Formula, Space group, System, Method, Remark, Result
reaction Bi(OH)(g) + e⁻ → Bi⁺(g) + OH⁻(g) + e⁻, -, -, B2GP-PLYP-D3(BJ)//ωB97X-D3(BJ), not checked against measurements; an atom's spin-orbit lowering may be too small, thermochemical onset at 0 K 8.24 eV
"H⁻ formation from gaseous CH2SH by electron-induced ion-pair dissociation, leaving H2CS⁺", -, parent molecule: sulfanylmethyl radical, PBE0-D3(BJ)//ωB97X-D3(BJ), not checked against measurements, thermochemical onset at 0 K 10.61 eV
gas-phase EI fragmentation pathway CoCl(CO)2 + e⁻ → Co(CO)2 + Cl⁺ + 2e⁻, -, -, ωB97M-V//ωB97X-D3(BJ), "not checked against measurements; unsure, as CCSD(T) disagrees; the double hybrid and the other functionals disagree", thermochemical onset at 0 K 16.94 eV
reaction Al(CH3)3I* → Al(CH3)2I* + CH3* on Al-terminated γ-TiAl(110), -, -, harmonic transition-state theory on rev-vdW-DF2, "this method missed its lab check on barriers; only an estimate, as no saddle converged; a reactant or product has no intact minimum; further bonds break past the saddle", lg(k_fwd/s⁻¹) at 200 °C 8.6; lg(k_fwd/s⁻¹) at 300 °C 9.4; lg(k_fwd/s⁻¹) at 400 °C 10.0
interstitial O in amorphous In-Ga oxide (In:Ga = 1:1), -, "at a site where it rests at charge 0 as a peroxide ion, with O bonded to Ga at 1.90 Å, In at 2.18 Å, In at 2.53 Å, and O bonded to In at 2.13 Å, In at 2.43 Å, Fermi level at the conduction band minimum, against ½O2", DD-PBE0, "a learned potential made the glass; not checked against measurements, and a related check on crystals missed; one site in one model", formation energy of the defect in the 0 charge state 1.11 eV; formation energy of the defect in the -2 charge state -1.56 eV
gas-phase ion-pair formation e⁻ + GeCl2(OMe) → GeCl(OMe)⁺ + Cl⁻ + e⁻, -, -, PBE0-D3(BJ)//ωB97X-D3(BJ), not checked against measurements, thermochemical onset at 0 K 7.96 eV
binding of the C5H7O2⁻ anion to [Co(H2O)6]²⁺ yielding [Co(C5H7O2)(H2O)4]⁺ + 2 H2O in water, -, "ligand, in any protonation state: acetylacetonate", PBE0-D3(BJ)/SMD//B3LYP-D4 with no outer waters, the same calculation in ωB97M-V/SMD missed its lab check; the method's mean absolute error on like measurements is 8.8 log units, base-10 logarithm of the binding constant K at 25 °C 14.4
"surface of amorphous Al2O3, initially clean, on which O atoms at an areal density of 7.2 nm⁻² have each been replaced with 2 Cl", -, 1.11 nm² cell, RPBE//r2SCAN+rVV10, "a rebuilt layer, which a real surface needn't reach; one patch of a glass that a learned potential made", "vacuum level shift relative to the unmodified surface, referenced to the electrostatic potential deep in the slab 1.83 eV"
single Al-for-Mo substitution 1.1 Å under the terminating Si plane of tetragonal MoSi2(112), -, -, rev-vdW-DF2, this method missed its lab check on pure metals, "Al-for-Mo substitution energy vs. solid aluminum and molybdenum 2.47 eV; E_seg (vs. equivalent site 5.0 Å deep, negative when this site is preferred) -0.33 eV"
the aqueous cleavage of the Ge-H bond of GeH(GeH3)F-H (a cluster model of germanium) by water, -, "3 further explicit waters, in pure water, associative path", LC-ωPBE-D3(BJ)/SMD//B3LYP-D4, this method missed its lab check; the change with temperature is unreliable; ωB97M-V's barriers for Ge and SiGe are far above those from measured etch rates, log10 of the pseudo-first-order Eyring rate constant per bond in s⁻¹ at 80 °C in pure water -9.3; log10 of the pseudo-first-order Eyring rate constant per bond in s⁻¹ at 160 °C in pure water -6.8
a-In–Ga–Zn–O with cation ratio In:Ga:Zn = 1:4:1, -, "O atom (bonded to 1 In and 2 Ga at 1.84 to 2.25 Å), defect-free, quenched sample 2", LAK on r2SCAN geometries, such values missed their lab check; a learned potential made the glass, ¹⁷O quadrupole coupling constant (C_Q) -4.98 MHz
the gas-phase reaction Rh(MeCp)(chd) → Rh(cyclo[CH2CHCHCHCHCH]) + MeCpH, -, "MeCpH: 1-methylcyclopentadiene, chd: 1,3-cyclohexadiene", optB88-vdW//PBE0-D3(BJ), not checked against measurements; a ground state's spin is unsure, enthalpy of reaction at 298 K 326.7 kJ/mol
reaction SiF3(O2CH)(g) + e⁻ → SiF3⁻(g) + O2CH(g), -, -, PBE0-D3(BJ)//ωB97X-D3(BJ), not checked against measurements, thermochemical onset at 0 K 2.84 eV
gas-phase ion-pair formation e⁻ + WF5(SMe) → WF5⁻ + SMe⁺ + e⁻, -, -, r2SCAN-D4//ωB97X-D3(BJ), not checked against measurements, thermochemical onset at 0 K 9.60 eV
β-Si3N4(0001) with 6.0 NH2 and 6.0 NH per nm², -, "surface N atom (bonded to 2 H, and to Si of the adsorbate; accepting an H bond from N, donating an H bond to N; 1.0 Å above the adsorbate-free surface's top heavy atom) beside reacted SiF2 (turned into F2H2NSi (with NH2 from the slab, on Si)), coverage 0.67 per nm²", r2SCAN ΔSCF on r2SCAN+rVV10 geometries, "its lab check passed, but had no case like this; other products may be lower", "N 1s binding energy (referenced to the vacuum level of the adsorbate-free surface, calibrated to one measured line) 402.62 eV; N 1s BE shift from the substrate signal 2.20 eV; N 1s BE shift from the substrate line (initial-state part only) 1.16 eV; final-state component of the N 1s CLS (referenced to the substrate line) 1.04 eV"
CH3N(C)CH3* → CH3N(C)CH2* + H* on Cu(111), -, -, rev-vdW-DF2, this method missed its lab check, activation barrier relative to the adsorbed reactant 1.63 eV
the gas-phase dissociation Nb(OEt) → Nb + OEt, -, -, ωB97M-V//ωB97X-D3(BJ), not checked against measurements; a structure keeps a stray imaginary mode, bond dissociation energy at 0 K 4.11 eV
a-In–Ga–Zn–O with cation ratio In:Ga:Zn = 2:1:1, -, "Ga atom (bonded to 4 O; 2.67 Å from the defect) at an O vacancy holding one H (charge +1; as H on metal; the missing O was bonded to 2 In and 1 Ga; nearest metals In at 2.1 Å, In at 2.4 Å, Zn at 2.6 Å, Ga at 2.7 Å and Zn at 3.1 Å)", r²SCAN, "not checked against measurements; a learned potential made the glass; without the cell's charged background, about 0.2 eV higher per unit of positive charge; with the core hole its sign may differ", "Ga 1s binding energy shift in the initial-state approximation, relative to the Ga mean in the pristine film 0.21 eV; ΔEB(Ga 1s, initial state) with respect to the same site in the defect-free cell 0.24 eV"
anatase TiO2, I4_1/amd, N(O) center, HSE, the host's gap is unsure; not checked against measurements, (+4/-1) charge transition level above the VBM 2.10 eV; (+4/-1) charge transition level below the CBM 1.58 eV
amorphous InGaO_x (In/Ga = 3/1), -, "O atom (neighbours Ga at 1.86 Å (which has 3 O), In at 2.13 Å (5 O), In at 2.21 Å (5 O); 1.88 Å from the defect) at an O vacancy holding one H (charge -1; as H on metal; the missing O was bonded to 3 In and 1 Ga; nearest metals Ga at 1.3 Å, In at 1.7 Å, In at 2.6 Å, In at 2.6 Å and In at 3.7 Å)", LAK ΔSCF on r2SCAN geometries, "not checked against measurements; a learned potential made the glass; metals trap two of the electrons, and in HSE06 such forms are almost never as stable as charge +1; without the cell's charged background, about 0.2 eV higher per unit of positive charge", core-electron binding energy shift ΔCEBE of O 1s from the O mean in the defect-free film -0.66 eV
"bare tetragonal SrTiO3(001), SrO-ended", -, surface O atom (bonded to Ti and 4 Sr; level with the surface's top heavy atom; one of 8 alike), HSE06 ΔSCF on r2SCAN+rVV10 geometries, "its lab check passed, but had no case like this; the real surface's full reconstruction is left out", O 1s XPS binding energy on the vacuum scale with single-line experimental calibration 531.55 eV; O 1s BE shift from the substrate signal 0.14 eV
(100) surface of β-ZrF4 with one ZrF4 unit added, -, "ligand transfer F* + SiCl2(CH3)2 → Cl* + SiFCl(CH3)2, which hands Cl to the added Zr atom (originally bonded to 6 F), 1.54 nm² cell", HSE06-D3(BJ)//r2SCAN+rVV10, not checked against measurements, "adsorption energy of the unreacted molecule (negative = exothermic) -0.67 eV; ΔE_rxn (separated reactants → separated products) -0.02 eV; energy of the adsorbed product state with respect to the separated reactants -0.91 eV; E_des of the gaseous product 0.89 eV; ΔE_rxn (separated reactants → separated products, lowest-energy surface configuration found) -0.17 eV"
amorphous GaZnO_x (Ga/Zn = 2/1), -, "Ga atom (bonded to 4 O and 1 H; to 5 O without the defect; 1.94 Å from the defect) at an O vacancy holding one H (charge -1; as H on metal; the missing O was bonded to 3 Ga; nearest metals Ga at 1.9 Å, Ga at 1.9 Å, Ga at 2.3 Å, Zn at 3.2 Å and Ga at 3.3 Å)", r²SCAN, "such values missed their lab check; a learned potential made the glass; metals trap two of the electrons, and in HSE06 such forms are almost never as stable as charge +1", gallium-71 quadrupolar coupling C_Q 26.9 MHz; asymmetry parameter of the nuclear quadrupole interaction 0.30
bare Ru(0001) versus amorphous SiO2 with 4.1 OH per nm², -, "initial uptake of RuO4 after the inhibitor 3-hexyne (100 Pa; a full layer wherever it stays), precursor at 10 Pa", transition-state theory on optB88-vdW//r2SCAN+rVV10 (no better than guessing on published processes), "r2SCAN+rVV10 missed its lab check on sticking probabilities; first steps on ideal surfaces, not a film's selectivity; one patch of a glass that a learned potential made; the limits are for a further step that takes 1 s or no time; the slab has a lower form; this approach missed its lab check on selectivity; uptake on Ru(0001) is rough", lower limit of log10 of the uptake-rate ratio Ru(0001)/SiO2 at 150 °C 10.1; lower limit of log10 of the uptake-rate ratio Ru(0001)/SiO2 at 250 °C 9.0; lower limit of log10 of the uptake-rate ratio Ru(0001)/SiO2 at 350 °C 8.2; upper limit of log10 of the uptake rate on Ru(0001) over that on SiO2 at 150 °C 22.2; upper limit of log10 of the uptake rate on Ru(0001) over that on SiO2 at 250 °C 21.1; upper limit of log10 of the uptake rate on Ru(0001) over that on SiO2 at 350 °C 20.3